Simulation summary

DFT (PBE) run on Co2PdNiGe4 in Pm, #6, +2% axial strain in the [010] direction finished: DOS within ~0.2 eV of E_F = 0.285 states/eV per atom
DFT (LDA) run on Al4Se3S in P3m1, #156 (remark: doubtful: it includes the strain energy of another functional's geometry) finished: ΔH_f = -0.74 eV/atom
DFT (PBEsol) run on Mg4CuGaO6 in P2/m finished: length of lattice vector a = 5.212 Å, b = 3.033 Å, lattice constant c = 7.306 Å, density = 4.710 g/cm^3, mean nearest-neighbour (NN) spacing = 2.002 Å, interaxial angle β in the conventional cell = 94.75 °
optB88-vdW run on ZrO2 in P4_2/nmc, #137, (001) in-plane biaxial strain of +1.2% finished: energy relative to the unstrained structure = 5.483 meV/atom, mean in-plane stress σ_∥ (positive = tensile) = 6.256 GPa
hybrid DFT (HSE06) run on MnPtTe2 in Pmma, #51, +1% axial strain in the [100] direction finished: calculated E_gap = 0.00 eV
MACE-MPA-0 (machine-learned potential) run on In4CN3 in Pm-3m, #221, using the Hf4CN3 cell parameters finished: B_0 = 318 GPa
DFT (PBEsol) run on Ti2Nb3CrN6 in P3m1, #156, -2% axial strain in the [11-20] direction finished: magnetic moment per atom = 0.18 μB/atom
DFT (r2SCAN) run on half-Heusler DyPtBi finished: DOS within ~0.2 eV of E_F = 2.544 states/eV per atom, mean Fermi velocity ⟨v_F⟩ = 0.504 10⁵ m/s, spin polarisation in the vicinity of the Fermi level = -94.06 %, maximum spin magnetic moment on a single atom = 4.845 μB